{"compound": "CaScAgSn", "space_group": "F-43m", "method": "r²SCAN", "absorption of a small sphere in water (400 to 700 nm) [μm²/μm³]": 16, "absorption of a small sphere in water (700 to 1350 nm) [μm²/μm³]": 6.7}